beta-silicon nitride, vacancy on the nitrogen sublattice paired with substitutional carbon on the silicon site (V<sub>N</sub>–C<sub>Si</sub>), C1-symmetric defect with net charge -2 / HSE06 at r2SCAN's lattice (remark: further local modes may be missing) / mean C–N distance (defect C to 2 N neighbours): 1.461 Å